Calculated properties

## Mo2SSe2Te in R3m, neutral Te vacancy, 24-atom cell
r2SCAN+rVV10 results
calculated max. energy gap near EF: 0.514 eV
calculated highest occupied to lowest unoccupied eigenvalue gap: 0.514 eV

## Ta3NbMn2, (110)-oriented film, t_film ≈ 9 Å, surface ∥ parent {110}_cubic, outermost Mn → Ti
PBEsol results
density of states within about 0.2 eV of the Fermi energy: 1.161 states/eV per atom

## SnS2 in R-3m, sheet, 2 layers
HSE12s results
CBM depth below vacuum: 5.03 eV
experiment: SnS2 (P-3m1): electron affinity 4.16 eV (single crystal, 300 K, slight surface contamination, possible band bending, XPS and IPES)

## FrNa2Li2CuP2 in C2/m, #12
PET-MAD-S 1.6 (machine-learned potential) results
volume per atom: 25.9 Å³ per atom

## NbRu4CuAl4 in Amm2, #38, neutral Al-on-Ru antisite (AlRu) (next to 4 Al, 4 Nb and 6 Ru), supercell size: 40 atoms
r²SCAN results
density of states within about 0.4 eV of the Fermi energy: 0.333 states/eV per atom

## TiSn3S2Se6 in P3m1, Sc substituting for Ti, 1 in 4
HSE06+D3(BJ) results
remark: doubtful: it includes the strain energy of another functional's geometry
substitutional energy: -0.86 eV

## InGa4AlSb6 in Cm, #8, neutral Ga vacancy (VGa) (site 2 of 2), 36-site supercell, all Δμ = 0 relative to the elemental phases
MACE-MPA-0 (machine-learned potential) results
formation energy: 1.46 eV

## MgZn5S2Se4 in Cm, #8, neutral Zn vacancy (VZn) (site 1 of 5), supercell size: 24 atoms
rev-vdW-DF2 results
remark: doubtful
net spin magnetic moment per cell: 0.270 μ_B
maximum local spin moment: 0.063 μ_B

## (100)-oriented CaPd2InGa surface in P4/nmm, #129, film thickness 4.3 Å
HSE06 results
calculated VBM–CBM gap: 0.00 eV

## Lu2ZnO4 in C2/m, #12, Zr substitutional on Lu (ZrLu) (site 2 of 2), 1 out of 8
r²SCAN results
net spin magnetic moment per cell: 1 μ_B
maximum local spin moment: 0.146 μ_B

## NiRe2O8 in P-3m1, #164
rMS-RPBEl results
maximum local spin moment: 1.677 μ_B

## ScGa2Al3N6 in P3m1, #156, neutral N vacancy (VN) (site 2 of 6), 36-site supercell, all Δμ = 0 relative to the elemental phases
AM05 results
remark: doubtful: it includes the strain energy of another functional's geometry
formation energy: 4.50 eV

## Nb5Si3 in Fmmm, #69, Zn substitutional on Nb (ZnNb) (site 3 of 3), 1 out of 20
optB86b-vdW results
remark: doubtful: it includes the strain energy of another functional's geometry
substitutional energy: 1.96 eV

## Ta5WMo6 in Immm, neutral O interstitial, 24-atom cell
GAM results
density of states within about 0.4 eV of the Fermi energy: 0.552 states/eV per atom

## (10-10)-oriented LaIrAl surface in P-62m, #189, film thickness 12.2 Å
PBEsol results
density of states within about 0.2 eV of the Fermi energy: 0.740 states/eV per atom

## Ta5Ni4P4 in P-1, #2, Al substitutional on Ni (AlNi), 1 out of 8
r²SCAN results
cell parameter a: 3.508 Å
b: 7.279 Å
c-axis length: 7.197 Å
mean dopant–neighbour distance over the 3 closest atoms: 2.412 Å
atomic volume change ΔΩ/Ω0: 0.975 %

## InSbSeTe2 in R-3m
HSE06+D3 results
cell parameter a: 4.176 Å
c-axis length: 59.80 Å
ρ: 6.296 g cm⁻³
⟨dNN⟩: 2.913 Å
mean spacing of neighbouring layers: 9.967 Å

## (110)-oriented VIr2Zn surface in P4/mmm, #123, film thickness 7.9 Å
r2SCAN+SOC results
vacuum work function: 5.00 eV

## Ga3AlAs4 in P-4m2, Si substituting for Ga (site 1 of 2), 16.7% Si
rev-vdW-DF2 results
calculated max. energy gap near EF: 0.470 eV
calculated highest occupied to lowest unoccupied eigenvalue gap: 0.000 eV
experiment: Ga0.75Al0.25As (alloy, F-43m): band gap 1.81 eV (film, 300 K, direct, reflectivity)

## Fe4CoPt2Ni in P4mm, #99
HSE06 results
density of states within about 0.2 eV of the Fermi energy: 0.368 states/eV per atom
spin polarization near EF: -44.69 %
maximum local spin moment: 3.490 μ_B

## BaPd2P2 in Cmme, #67, Co substitutional on Pd (CoPd) (4-fold site), 1 out of 12
PBEsol results
substitutional energy: 0.59 eV

## TiSi5C6 in R3, #146, neutral C vacancy (VC) (site 1 of 4), supercell size: 48 atoms
MN15 results
remark: doubtful
calculated max. energy gap near EF: 2.626 eV

## Co6NiSi7 in C2/m, #12, neutral Co vacancy (VCo) (site 2 of 3), supercell size: 28 atoms
HISS results
density of states within about 0.4 eV of the Fermi energy: 0.151 states/eV per atom
spin polarization near EF: -4.79 %
net spin magnetic moment per cell: 8.804 μ_B
maximum local spin moment: 1.238 μ_B

## RuAg2Zn5 in Fmmm, #69, neutral Ag vacancy (VAg), supercell size: 32 atoms
HSE06 results
density of states within about 0.4 eV of the Fermi energy: 0.259 states/eV per atom